GeTaVS6, two-dimensional structure, uniaxially strained in-plane by +1.5%, normal to a shortest lattice vector | LDA (remark: doubtful: the gap is so narrow that the bands may be inverted) | harmonic average of the effective mass of holes over crystal directions: 0.590 m_e